Calculated properties

formula  space group  functional  result
NaMg2MnBr8  P2/m  r2SCAN+U+rVV10  theoretical band gap Eg 0.4 eV
MgPtSbO6  P-31c  r²SCAN  average net Bader charge per Mg atom 1.78 e; average net Bader charge per Pt atom 1.79 e; average net Bader charge per Sb atom 3.02 e; average net Bader charge per O atom -1.10 e
Cr2RbCs2Br7  I4/mmm  r2SCAN+U+rVV10  first-neighbor distance r(Cr–Br) 2.64 Å; first-neighbor distance r(Cs–Br) 3.60 Å; first-neighbor distance r(Rb–Br) 3.67 Å
C13H20N2O5  C2/c  r2SCAN+rVV10  conduction-band effective mass 2.90 m_0